DFT results

| crystal | space group | method | remark | result |
|---|---|---|---|---|
| Fe2PCl | P4mm | LDA | - | D(E) averaged from about 0.2 eV below to about 0.2 eV above EF 0.732 states/eV per atom; mean Fermi velocity ⟨vF⟩ 2.324 10⁵ m/s; spin polarisation of the electronic states near the Fermi level -27.49 %; maximum local spin moment 2.009 μ_B |
| intermetallic NbRuCoAg | Pmmm | MACE-MPA-0 (machine-learned potential) | doubtful: it relaxed to a cell whose proportions differ from the given one's by over 8% | V/N 14.8 A^3/atom |